Calculated properties

formula & space group & method & magnetic moment per atom [Bohr magnetons per atom] \\
\hline
Sr3Ga2O6 & I4/mmm & r²SCAN+rVV10 & 0.00 \\
LiCo$_2$Ni$_5$ & Fmm2, #42 & r²SCAN & 0.88 \\
V$_2$PdN & P6$_3$/mmc, #194 & r²SCAN & 0.00 \\
In$_2$AlAsSe$_3$ & Cm, #8 & r²SCAN+rVV10 & 0.00 \\
SrPd & Cmcm, #63 & r²SCAN & 0.00 \\
PtSbS & P213 & r²SCAN & 0.00 \\
kalsilite (KAlSiO$_4$) & P6$_3$, #173 & r²SCAN & 0.00 \\
ordered Ge$_{0.125}$Si$_{0.875}$ & R3m, #160 & r²SCAN & 0.00 \\
LaCu$_4$Si$_3$ & P4/mmm, #123 & r²SCAN & 0.00 \\
CoRh$_4$Si$_2$ & R$\bar{3}$m, #166 & r²SCAN & 0.00 \\
LiLa2FeO6 & R-3 & HSE & 0.00 \\
SrPb$_2$SnTe$_4$ & R$\bar{3}$m, #166 & r²SCAN & 0.00 \\
Ti6SnBi & Pm-3 & GGA-PBEsol & 0.00 \\
CaSbF$_5$ & Pbcm, #57 & r²SCAN & 0.00 \\
Mn$_3$Al$_5$ & P4/mmm, #123 & r²SCAN & 0.00 \\
MnPd$_5$H$_4$ & Cmmm, #65 & r²SCAN & 0.00 \\